Calculated properties

When ScRhZnCd<sub>3</sub> intermetallic [R3m] is calculated with WC (remark: doubtful: it includes the strain energy of another functional's geometry), the energy of mixing from ScRhZn4 and ScRhCd4 in the F-43m structure is 30.67 meV/atom.